La2ZnTiO6 [P21/c], (010) surface, 5.6 Å film; r²SCAN+rVV10; surface energy γ 1.32 J m⁻²
TaCo8(101) surface [#139], 9.6-Å-thick slab; r²SCAN+rVV10; work function 4.57 eV
Sr2Cu2HfSe5 [C2/m], (010) surface, 4.0 Å film; HISS+SOC; ionization potential (IP) 6.04 eV
Nb5B2P [#140]; r2SCAN meta-GGA; DOS near E_F (about ±0.4 eV) 0.262 states/eV per atom
LaRhSi2 [#11], neutral V_La defect, 32 atoms per supercell; rev-vdW-DF2; DOS near E_F (about ±0.4 eV) 0.491 states/eV per atom
ordered BaIn0.5Ga1.5Ge2 [#115], neutral In_Ge defect (site 3 of 3), 30 atoms per supercell; r2SCAN meta-GGA; DOS near E_F (about ±0.4 eV) 0.277 states/eV per atom
Fe4Pd2Pt3 [#42]; r2SCAN meta-GGA; formation energy from the elements -0.20 eV per atom
YPSe4 [#2], As_Se defect (site 1 of 4), 1-in-16 replacement; HSE06+D3(BJ); theoretical largest eigenvalue gap in the neighborhood of the Fermi level 1.346 eV; theoretical energy separation between the highest filled and lowest empty states 0.000 eV
V4AlC2P [#187]; DFT (PBEsol); atomic volume 11.2 Å³ per atom
BaAu2InBi [#119], Ga_In defect, 1-in-5 replacement; optPBE-vdW; substitutional energy 0.11 eV
MnFe3Co(010) surface [#44], 5.2-Å-thick slab; r2SCAN meta-GGA (remark: doubtful: the result may owe much to the strain of another method's geometry); total magnetic moment per atom 2.81 Bohr magnetons per atom
Co5Pt4 [#139]; MACE-MPA-0 (machine-learned potential); min. optical phonon freq. at Γ (imag. as negative) 82.04 1/cm